First-principles data

Crystal	Symmetry	Method	Remark	Result
Sn₂OFBr	Cmme	rVV10	doubtful: it includes the strain energy of another functional's geometry	ΔH_f -1.70 eV atom⁻¹
Au2SiSe3	Imm2	r2SCAN+SOC	-	ΔH_f -0.07 eV atom⁻¹
TiNb₂AlC₃	R3m	DFT (PBEsol)	doubtful: the cell is unstable against strain in DFT	elastic modulus C11 368.9 GPa; elastic modulus C12 169.5 GPa; elastic modulus C13 121.1 GPa; elastic modulus C33 303.4 GPa; elastic modulus C44 -231.2 GPa
SrNiPtZn₂	Cmcm	WC	-	calculated bandgap energy 0.00 eV